When rhombohedral BaLa2ZrO6 (R3) is calculated with r2SCAN, the lowest optical phonon at the zone centre (negative if imaginary) is 87.02 cm⁻¹, the mean electronic relative permittivity is 4.109, the long-wavelength refractive index (mean over directions) is 2.027 and the birefringence (extraordinary less ordinary index) is -0.067.
We ran PBEsol on trigonal Pd9InSb2 (P-3m1) and found that its density of states within about 0.4 eV of the Fermi level is 0.379 states/eV per atom.
We ran HSE06 on ScZr4 (I4/m) and found that its bulk modulus is 83 GPa.
We ran r2SCAN on rhombohedral ordered AgMg0.5Hg0.5F3 (R-3) and found that its lowest optical phonon at the zone centre (negative if imaginary) is 29.64 cm⁻¹, its mean electronic relative permittivity is 2.959 and its long-wavelength refractive index (mean over directions) is 1.720.
We ran AM05 on cubic CdHfF6 (Fm-3m) and found that its mean electronic relative permittivity is 2.078, its long-wavelength refractive index (mean over directions) is 1.442 and its birefringence (extraordinary less ordinary index) is 0.000.
When Zr4CdGa (I422) (+2% uniaxial strain along [110], other dimensions held) is calculated with MACE-MPA-0 (machine-learned potential) (remark: without LO-TO splitting), the highest zone-center phonon frequency is 165 cm-1.
We ran HSEsol on tetragonal MnCo2Sn (P4/mmm) and found that its density of states within about 0.4 eV of the Fermi level is 0.403 states/eV per atom, its spin polarisation near the Fermi level is -30.07 % and its largest spin moment on one atom is 3.927 μB. In experiments on MnCo2Sn (L2_1, Fm-3m), the ordered moment is 3.6 μB (for Mn).
We ran PBEsol on trigonal GaAlNP (P3m1) (uniaxial [0001] strain of +3%) and found that its energy relative to the unstrained cell is 9.986 meV/atom and its uniaxial stress, positive in tension is 6.937 GPa.
We ran r2SCAN on cubic Pd7Ga (Fm-3m) (remark: without LO-TO splitting) and found that its highest zone-center phonon frequency is 241 cm-1.
We ran MACE-MPA-0 (machine-learned potential) on cubic RuPdZnGa (F-43m) and found that its longitudinal speed of sound in a polycrystal is 5.000 km/s, its transverse speed of sound in a polycrystal is 2.554 km/s and its elastic Debye temperature is 352.8 K.
When orthorhombic ordered Mg0.75Zn0.25O (Pmmm) (+2.4% isotropic strain within the (001) plane) is calculated with PBEsol, the energy relative to the unstrained cell is 11.44 meV/atom and the mean in-plane stress, positive in tension is 8.133 GPa.
We ran PET-MAD-S 1.6 (machine-learned potential) on K4Cu4Se3S (Imm2) and found that its formation energy is -0.84 eV/atom.
When trigonal SrAg2Se2 (P-3m1) is calculated with PBEsol (remark: without LO-TO splitting), the highest zone-center phonon frequency is 166 cm-1.
We ran HSE06 on Fr2Mn2BrCl5 (Amm2) (remark: not the ground state) and found that its longest distance from Br to its first shell of neighbours is 2.719 Å.
We ran r2SCAN on monoclinic Zn3Al (C2/m) (-1% isotropic strain within the (010) plane) and found that its lowest optical phonon at the zone centre (negative if imaginary) is 85.17 cm⁻¹.
We ran PBEsol on monoclinic MoPt2S6 (C2/m) (remark: doubtful: it includes the strain energy of another functional's geometry) and found that its formation energy is -0.42 eV/atom.
We ran HLE16 on monoclinic KAgAu2Se2 (C2/m) and found that its mean electronic relative permittivity is 4.051 and its long-wavelength refractive index (mean over directions) is 2.013.
We ran rSCAN on hexagonal Ti3ZnGa3Ge2 (P-62m) (in the unit cell of Sc3ZnGa3Ge2) and found that its density of states within about 0.2 eV of the Fermi level is 0.742 states/eV per atom.
When trigonal GeSi10C (P3m1) (ε_biax = -3% in the (0001) plane, all other strains zero) is calculated with GFN1-xTB (tight binding), the lowest optical phonon at the zone centre (negative if imaginary) is 51.89 cm⁻¹.
When tetragonal BaMgO2 (P4/nmm) is calculated with r2SCAN-L, the volume is 15.0 Å³/atom.
We ran HLE17 on L12 Ni3Ge (Pm-3m) and found that its density of states within about 0.2 eV of the Fermi level is 0.575 states/eV per atom and its mean Fermi velocity is 1.492 10⁵ m/s.
We ran GLLB-SC on SnSiS4 (I-4) (on the lattice of GeSiS4) and found that its computed band gap is 3.73 eV.
We ran PBEsol on orthorhombic ordered CsYMg0.5Zn0.5Se3 (Amm2) (remark: without LO-TO splitting) and found that its highest zone-center phonon frequency is 336 cm-1.
We ran r2SCAN+rVV10 on monoclinic InTaO4 (C2/m) and found that its formation energy is -2.61 eV/atom.
When rhombohedral RbAlIn2I6 (R3) is calculated with PBEsol (remark: without LO-TO splitting), the highest zone-center phonon frequency is 223 cm-1.
When orthorhombic SiC (Imm2) is calculated with PET-MAD-S 1.6 (machine-learned potential), the lowest optical phonon at the zone centre (negative if imaginary) is 282.4 cm⁻¹, the mean lattice thermal conductivity at 300 K is 240.5 W/(m K) and the mean lattice thermal conductivity at 300 K with a single isotope of each element is 263.2 W/(m K). Experiment gives SiC (α, P63mc) a thermal conductivity of 490 W/(m K) (300 K).
We ran PBEsol on monoclinic BaTiAs2O8 (C2/m) (remark: without LO-TO splitting) and found that its highest zone-center phonon frequency is 916 cm-1.
We ran r2SCAN on monoclinic ordered CsSnBr0.25Cl2.75 (Pm) and found that its highest zone-centre vibration of the computed cell is 277.4 cm⁻¹.
When trigonal Ta4Ti2C3 (P31m) is calculated with r2SCAN+SOC, the formation energy is -0.74 eV/atom.
When cubic ZnPtSn (F-43m) is calculated with r2SCAN, the electron-phonon coupling constant λ is 0.487 and the electrons' mean free path at 300 K is 11.44 nm.
When ScTa5 (P-62m) is calculated with LAK, the volume is 20.1 Å³/atom.
We ran HSE06 on HfNb3 (P4/mmm) and found that its lowest optical phonon at the zone centre (negative if imaginary) is 30.94 cm⁻¹.